DFT results

1. O4TiW in C2/m, -1.5% biaxial strain in the (001) plane: PBE longest Ti bond length in the first coordination shell 1.984 angstrom, out-of-plane strain normal to (001) 0.827 %
2. Si4Ti3Zr in Pm, -3.6% uniaxial strain along [100]: PBEsol longest Ti bond length in the first coordination shell 2.798 angstrom, avg. transverse strain εT 0.927 %
3. GeSiTi2 in Pmmm, at 20 GPa: PBEsol longest Ti bond length in the first coordination shell 2.737 angstrom, volume change -11.45 %
4. N5Ti2V2Zr in Immm: PBE longest Ti bond length in the first coordination shell 2.219 angstrom
5. Mo3Se4Te4Ti in Pm, +2.4% biaxial strain in the (001) plane: rev-vdW-DF2 longest Ti bond length in the first coordination shell 2.822 angstrom, out-of-plane strain normal to (001) -2.335 %
6. Si4TaTi2W in Pmm2, -2% biaxial strain in the (100) plane: PBEsol longest Ti bond length in the first coordination shell 3.090 angstrom, out-of-plane strain normal to (100) 2.820 %
7. Cl2F2Ti in Cmmm, -0.5% biaxial strain in the (010) plane: r2SCAN+D3(BJ) longest Ti bond length in the first coordination shell 1.933 angstrom, out-of-plane strain normal to (010) 0.108 %
8. HfO8TiZr2 in Cm, -1.2% uniaxial strain along [100]: r2SCAN longest Ti bond length in the first coordination shell 2.025 angstrom, avg. transverse strain εT 0.427 %
9. Ti5Mo2C3N4 in Cm, +1.5% biaxial strain in the (001) plane: PBEsol longest Ti bond length in the first coordination shell 2.170 angstrom, out-of-plane strain normal to (001) -0.995 %
10. orthorhombic La2O5Ti, +2% biaxial strain in the (010) plane: r2SCAN longest Ti bond length in the first coordination shell 2.010 angstrom, out-of-plane strain normal to (010) -1.637 %
11. C4Ti2VZr in Pmmm, -2.4% biaxial strain in the (001) plane: PBE longest Ti bond length in the first coordination shell 2.224 angstrom, out-of-plane strain normal to (001) 1.377 %
12. N3NbTi2 in C2/m, -1% biaxial strain in the (001) plane: PBEsol longest Ti bond length in the first coordination shell 2.128 angstrom, out-of-plane strain normal to (001) 0.901 %
13. Si8Ti3Zr in Amm2, +0.8% uniaxial strain along [010]: r2SCAN longest Ti bond length in the first coordination shell 2.968 angstrom, avg. transverse strain εT -0.207 %
14. HfZr3Ti2N6 in Cm, -0.5% biaxial strain in the (001) plane: PBEsol longest Ti bond length in the first coordination shell 2.247 angstrom, out-of-plane strain normal to (001) 0.335 %
15. HfTi3 in Imm2: PBEsol longest Ti bond length in the first coordination shell 3.007 angstrom
16. NbO8Ti3 in C222: PBE longest Ti bond length in the first coordination shell 2.017 angstrom
17. Ir2PtSi4Ti in Pm, -3% uniaxial strain along [010]: r2SCAN longest Ti bond length in the first coordination shell 2.635 angstrom, avg. transverse strain εT 1.679 %
18. C2SiTi in Cm, at 6 GPa: PBE longest Ti bond length in the first coordination shell 2.059 angstrom, volume change -3.086 %
19. MoTi in C2/m, +1.5% uniaxial strain along [001]: LDA longest Ti bond length in the first coordination shell 3.377 angstrom, avg. transverse strain εT -0.441 %
20. NaTiSi2O6 in C2/c, -1.5% uniaxial strain along [100]: PBE longest Ti bond length in the first coordination shell 2.127 angstrom, avg. transverse strain εT 0.380 %
21. NbSi4Ti in Amm2, -3% uniaxial strain along [001]: PBEsol longest Ti bond length in the first coordination shell 2.725 angstrom, avg. transverse strain εT 0.675 %
22. Si4TiZr in Amm2, +0.5% uniaxial strain along [010]: PBE longest Ti bond length in the first coordination shell 2.803 angstrom, avg. transverse strain εT -0.142 %
23. AlGaTi2 in Pmm2, +3% uniaxial strain along [100]: LDA (remark: doubtful) longest Ti bond length in the first coordination shell 2.845 angstrom
24. N3NbTiV in Imm2, +4.5% biaxial strain in the (100) plane: LDA longest Ti bond length in the first coordination shell 2.202 angstrom, out-of-plane strain normal to (100) -2.948 %
25. N7Ti3Zr4 in C2/m, -1% biaxial strain in the (001) plane: PBEsol longest Ti bond length in the first coordination shell 2.214 angstrom, out-of-plane strain normal to (001) 0.726 %
26. C4HfNb2Ti in C2/m, -1.5% biaxial strain in the (100) plane: r2SCAN longest Ti bond length in the first coordination shell 2.209 angstrom, out-of-plane strain normal to (100) 0.907 %
27. Ba3Ti2SnO9 in Amm2, +0.8% uniaxial strain along [001]: PBE longest Ti bond length in the first coordination shell 2.177 angstrom, avg. transverse strain εT -0.106 %
28. HfSi2Ti in Pmc21, -1% biaxial strain in the (001) plane: PBE longest Ti bond length in the first coordination shell 2.825 angstrom, out-of-plane strain normal to (001) 0.893 %
29. N5Ti3Zr2 in C2/m, +1% uniaxial strain along [001]: r2SCAN longest Ti bond length in the first coordination shell 2.235 angstrom, avg. transverse strain εT -0.261 %
30. HfTiO4 (hafnium titanate) in C2/m, -1.6% biaxial strain in the (001) plane: PBEsol longest Ti bond length in the first coordination shell 1.985 angstrom, out-of-plane strain normal to (001) 1.695 %
31. TiWSi4 in Amm2, +2% uniaxial strain along [100]: PBEsol longest Ti bond length in the first coordination shell 2.686 angstrom, avg. transverse strain εT -0.685 %
32. HfO6Ti2 in C222, at 4 GPa: PBE longest Ti bond length in the first coordination shell 1.801 angstrom, volume change -5.068 %